Computed values

B2 Ba1 O7 Sb2 (R32, rhombohedral) was studied in AM05, where its mean electron effective mass equals 0.64 m_e. Within SCAN+rVV10, As2 Cs3 Li3 (R$\bar{3}$m, rhombohedral) is found to have a mean electron effective mass of 0.23 m_e. S2 Se1 Te1 Zn4 (P3m1, trigonal) was studied in r2SCAN meta-GGA, where its mean electron effective mass equals 0.16 m_e. Au2Al2Se3S (Pm) was studied in r2SCAN+D3(BJ), where its mean electron effective mass equals 0.48 m_e.